## Na5SnP3 in P21/c
r2SCAN results
mean Bader charge (Na): 0.81 e
mean Bader charge (Sn): 0.84 e
mean Bader charge (P): -1.64 e

## Ba2CdSbP in P21/m
r²SCAN+rVV10 results
mean Bader charge (Ba): 1.34 e
mean Bader charge (Cd): 0.13 e
mean Bader charge (Sb): -1.25 e
mean Bader charge (P): -1.55 e

## Sc2PtZn in P4/mmm, no. 123
r2SCAN results
mean Bader charge (Sc): 1.57 e
mean Bader charge (Pt): -2.12 e
mean Bader charge (Zn): -1.02 e

## CaMo(BO3)2 in C2/c
r²SCAN+U results
mean Bader charge (Ca): 1.65 e
mean Bader charge (Mo): 2.46 e
mean Bader charge (B): 2.42 e
mean Bader charge (O): -1.49 e

## BiCm3O7 in Cmcm, no. 63
r2SCAN results
mean Bader charge (Bi): 2.57 e
mean Bader charge (Cm): 2.15 e
mean Bader charge (O): -1.29 e

## PdPtCuGa in F-43m
r2SCAN results
mean Bader charge (Pd): -0.30 e
mean Bader charge (Pt): -0.80 e
mean Bader charge (Cu): 0.32 e
mean Bader charge (Ga): 0.79 e

## MnTiV4O12 in C2, no. 5
r²SCAN+U results
mean Bader charge (Mn): 1.61 e
mean Bader charge (Ti): 2.43 e
mean Bader charge (V): 2.26 e
mean Bader charge (O): -1.09 e

## MgFeP4O12 in C2/c, no. 15
r²SCAN+U results
mean Bader charge (Mg): 1.80 e
mean Bader charge (Fe): 1.57 e
mean Bader charge (P): 3.89 e
mean Bader charge (O): -1.58 e

## BaRh2In2 in P4/nmm, no. 129
r2SCAN results
mean Bader charge (Ba): 1.27 e
mean Bader charge (Rh): -0.93 e
mean Bader charge (In): 0.29 e

## Rb5KI6 in C2/m
r²SCAN+rVV10 results
mean Bader charge (Rb): 0.82 e
mean Bader charge (K): 0.84 e
mean Bader charge (I): -0.82 e

## AgGe2AsSe6 in C2/c
r²SCAN+rVV10 results
mean Bader charge (Ag): 0.36 e
mean Bader charge (Ge): 0.98 e
mean Bader charge (As): 0.63 e
mean Bader charge (Se): -0.49 e

## Rb2HgF6 in Fm-3m, no. 225
r2SCAN results
mean Bader charge (Rb): 0.92 e
mean Bader charge (Hg): 1.75 e
mean Bader charge (F): -0.60 e

## Ti2MoSn in P4/mmm, no. 123
r2SCAN results
mean Bader charge (Ti): 1.09 e
mean Bader charge (Mo): -0.97 e
mean Bader charge (Sn): -1.21 e

## RhPd5 in Cmmm, no. 65
r2SCAN results
mean Bader charge (Rh): 0.14 e
mean Bader charge (Pd): -0.03 e

## RbPbZnBr5 in C2/c, no. 15
r²SCAN+rVV10 results
mean Bader charge (Rb): 0.86 e
mean Bader charge (Pb): 1.21 e
mean Bader charge (Zn): 1.04 e
mean Bader charge (Br): -0.62 e

## CaCo3Si4O12 in P1
r²SCAN+U results
mean Bader charge (Ca): 1.62 e
mean Bader charge (Co): 1.44 e
mean Bader charge (Si): 3.32 e
mean Bader charge (O): -1.60 e